Computed values

O vacancy near the amorphous Al2O3/β-Ga2O3(-201) interface, 6.0 Å into the β-Ga2O3 from interface 2, at a site bonded to 4 Ga by HSE (remark: one site in one model; a metastable level; this method missed its lab check; includes rebonding) => vertical level above valence band of β-Ga2O3 (charge +1 to 0) 4.74 eV, Franck-Condon relaxation energy in charge state 0 after the vertical transition from +1 1.94 eV, vertical level above valence band of β-Ga2O3 (charge 0 to +1) 1.42 eV, Franck-Condon relaxation energy in charge state +1 after the vertical transition from 0 1.39 eV, mass-weighted structural difference between the equilibrium geometries in charge states +1 and 0 13.2 amu^½ Å